Calculated properties

With GGA-PBE, we obtain for Co2CuAuIn3Al3 in Pm a mean separation ⟨d⟩ between gold and its 9 closest neighbors of 2.770 Å and a mean separation ⟨d⟩ between copper and its 9 closest neighbors of 2.674 Å.
Calculations on Sn$_{2}$AuAg$_{4}$In$_{5}$ in #8 with r²SCAN yield a mean separation ⟨d⟩ between gold and its 9 closest neighbors of 2.947 Å and a mean separation ⟨d⟩ between tin and its 9 closest neighbors of 3.123 Å.